Simulation summary

hexagonal Co$_{3}$Si$_{2}$ [P$\bar{6}$m2, hexagonal] by PBE → D(E) averaged from about 0.4 eV below to about 0.4 eV above E$_{F}$ 0.970 states/eV per atom, spin polarization around the Fermi energy -27.75 %, largest on-site spin moment 0.582 μ_B